Calculated properties

Solute Cu atoms in trigonal Nb₂N (niobium subnitride) (space group P3̄1m) (rich limits set by the pure elements or spontaneous vacancies, ignoring other compounds) was studied in PBEsol on r2SCAN geometries (remark: the same calculation in r2SCAN missed its lab check), where its Nb-rich equilibrium activation enthalpy of diffusion via V_Nb, with its most stable site as the zero of energy equals 5.89 eV and its equilibrium Ea for Nb-vacancy-assisted diffusion from the ground-state site, N-rich equals 4.28 eV.
Solute W atoms in hexagonal NbN (niobium mononitride) (space group P6̄m2) (rich limits set by the pure elements or spontaneous vacancies, ignoring other compounds) was studied in PBEsol on r2SCAN geometries (remark: the same calculation in r2SCAN missed its lab check), where its Nb-rich equilibrium activation enthalpy of diffusion via V_Nb, with its most stable site as the zero of energy equals 6.86 eV and its equilibrium Ea for Nb-vacancy-assisted diffusion from the ground-state site, N-rich equals 4.20 eV.
Within optB86b-vdW on r2SCAN geometries, solute Cu atoms in cubic NbC (niobium(IV) carbide) (space group Fm3̄m) (rich limits set by the pure elements or spontaneous vacancies, ignoring other compounds) (remark: the same calculation in r2SCAN missed its lab check; this route is in doubt) is found to have a Nb-rich equilibrium activation enthalpy of diffusion via V_Nb, with its most stable site as the zero of energy of 8.46 eV, an equilibrium Ea for C-vacancy-assisted diffusion from the ground-state site, Nb-rich of 2.74 eV, an equilibrium Ea for Nb-vacancy-assisted diffusion from the ground-state site, C-rich of 8.08 eV and a C-rich equilibrium activation enthalpy of diffusion via V_C, with its most stable site as the zero of energy of 2.87 eV.